Simulation summary

DFT-HSE06 gives the Al_Si-Al_Si associate in sinoite (disilicon dinitride oxide) (charge 0, spin 1, about C1 symmetry, nucleus: Al with 1 O at 1.70 Å and 3 N at 1.81 to 1.87 Å, part of the defect, 1.87 Å from the atom with the most spin) a quadrupole coupling eQVzz/h of ²⁷Al of 6.54 MHz, a field-gradient asymmetry η of 0.60, a net spin on the atom (in its Voronoi cell) of -0.003 electrons, a net s spin on the atom (in its PAW sphere) of -0.003 electrons, a net p spin on the atom (in its PAW sphere) of -0.006 electrons and a net d spin on the atom (in its PAW sphere) of 0.001 electrons.
DD-PBE0 on HSE06 geometries predicts that the Hf_Al-Ge_Al associate in w-aluminium nitride (charge -1, spin 1/2, about Cs symmetry, nucleus: Al with 4 N at 1.86 to 1.90 Å, 3.33 Å from the atom with the most spin, mean of 2 alike) (remark: the sign means little, as η is near 1) has a quadrupole coupling eQVzz/h of ²⁷Al of 1.92 MHz.